{"formula": "low-density amorphous InGaZnO4 (5.53 g/cm³)", "case": "O atom (bonded to 2 In and 1 Zn; 3.96 Å from the defect) at interstitial H (charge -1; as H on metal; nearest metals Ga at 1.5 Å, Ga at 2.5 Å, Zn at 2.8 Å, Ga at 3.3 Å and Ga at 3.4 Å)", "xc": "LAK on r2SCAN geometries", "remark": "such values missed their lab check; a learned potential made the glass; usually not the lowest form at this charge; includes a lasting rearrangement of the glass", "¹⁷O quadrupole coupling constant (C_Q) [MHz]": 4.53}